DFT results

r2SCAN on HSE06 geometries run on monoclinic HfO2 (P21/c), Ag on Hf's site, charge 0, spin 1/2, about C1 symmetry, nucleus: O with 3 Hf at 2.07 to 2.15 Å, 2.68 Å from the atom with the most spin finished: ¹⁷O nuclear quadrupole coupling e²Qq/h = 1.01 MHz, spin-up minus spin-down electron count in the atom's Voronoi cell = 0.029 electrons
HSE06 run on alpha-Al2O3, La dopant on an Al site adjacent to Cu in an interstitial position, charge +3, spin 1, about C1 symmetry, nucleus: O with 4 Al at 1.90 to 2.13 Å and 1 Cu at 1.92 Å, 1.92 Å from the atom with the most spin (remark: the sign means little, as η is near 1) finished: ¹⁷O nuclear quadrupole coupling e²Qq/h = -3.46 MHz, EFG asymmetry parameter η = 0.94